Simulation summary

Task: estimate the r2SCAN with HSE06 band edges result for the Nᵢ defect in c-Si (chemical potentials referenced to the elemental phases) (remark: a lower state may be missing; not checked against measurements).
Answer: defect formation energy E^f for a mid-gap Fermi level 1.31 eV and most stable charge state with the Fermi level at midgap 0.00 e

Task: estimate the r2SCAN with HSE06 band edges result for the Cuᵢ defect in zincblende AlP (space group F4̄3m) (chemical potentials referenced to the elemental phases) (remark: a lower state may be missing; not checked against measurements).
Answer: defect formation energy E^f for a mid-gap Fermi level 0.95 eV and most stable charge state with the Fermi level at midgap 1 e

Task: estimate the HSE06 result for the Naᵢ defect in wurtzite CdSe (space group P6₃mc) (chemical potentials referenced to the elemental phases) (remark: a lower state may be missing; not checked against measurements).
Answer: defect formation energy E^f for a mid-gap Fermi level -1.28 eV, most stable charge state with the Fermi level at midgap 1 e and formation energy in the +1 charge state with the Fermi level at the valence band maximum -2.08 eV

Q: What does r2SCAN+rVV10 with HSE06 band edges give for As on Se's site in 2H-MoSe2 (space group P63/mmc) (with the pure elements as reservoirs) (remark: not checked against measurements)?
A: The defect formation energy E^f for a mid-gap Fermi level is 1.10 eV and the most stable charge state with the Fermi level at midgap is -1 e.